DFT results

Task: estimate the DFT (r2SCAN) result for Ruddlesden-Popper CdCs2Cl4.
Answer: electronic part of the relative permittivity at the r²SCAN level 2.74

Q: What does VASP (PBEsol, Makov-Payne) give for a fourfold-coordinated vacancy in HfO2 at Δμ(O) = −2 eV (remark: Fermi level 2 eV below the conduction edge)?
A: The formation energy (E_form) is 3.55 eV.

Task: estimate the DFT (r2SCAN) result for orthorhombic Ba2P2O7.
Answer: formation energy per atom -3.02 eV/atom

Q: What does our DFT code (r2SCAN) give for +2.5%-strained Si-polar 3C-SiC(111) with adsorbed fluorine?
A: The ionization energy I is 8.33 eV.